{"formula": "arsenopyrite (FeAsS)", "case": "biaxially strained by -1.5% in the (100) plane", "xc": "HSEsol", "remark": "doubtful", "calculated direct gap E_g,dir [eV]": 1.703, "lab value": "unstrained FeAsS (P21/c): band gap = 0.78 eV"}